Computed values

K2Cd(CN)4 [Fd-3m] was studied in AM05, where its bulk modulus B_0 equals 14 GPa.